Calculations on the (100) surface of Ni5Sn [Cmmm] (5.5 Å film) with HSE06 (remark: doubtful) yield an E_vac − E_F of 4.44 eV.